Simulation summary

## BaSr2O3 (Immm, No. 71), oxygen vacancy, 2d site at (0.5, 0, 0.5), at the chemical potential limit giving the lowest defect formation energy
r2SCAN with HSE06 band edges results
remark: further charges may be stable
defect formation energy ΔH_D,q (q = +2, E_F = E_V): -4.48 eV
defect formation energy ΔH_D,q (q = +1, E_F = E_V): -2.37 eV

## ordered CuGa0.5Al0.5Te2 (I-42m, No. 121), (101) face, outermost layer a half-occupied layer of Ga, subsurface Te, from the bulk band edges
r2SCAN+rVV10 results
ionization potential (IP): 5.14 eV

## Zr0.938Nb0.062O2 (P21/c, No. 14), randomly substituted solid solution
r²SCAN results
mean absolute spin magnetic moment within Nb atomic spheres: 0.44 μB

## beta-Li3TaO4, fluorine substituting for oxygen, 8f site at (0.2, 0.12, 0.37)
HSE results
remark: further charges may be stable
(+1/-1) thermodynamic transition level above the valence band edge: 4.98 eV
(+1/-1) thermodynamic transition level below the conduction band edge: 1.23 eV